{"formula": "o-hafnium oxide", "sg": "Pca2₁", "case": "Sr substitutional on Hf neighboring a Sr substitutional on Hf, charge -1, spin 1/2, about C1 symmetry, nucleus: Hf with 7 O at 2.01 to 2.29 Å, 2.09 Å from the atom with the most spin", "xc": "r2SCAN on HSE06 geometries", "remark": "the electron may be partly the host's own; the isotropic part lacks core polarization", "isotropic ¹⁷⁷Hf hyperfine coupling a [MHz]": -21.6, "axial ¹⁷⁷Hf hyperfine coupling b (A∥ = a + 2b) [MHz]": -0.82}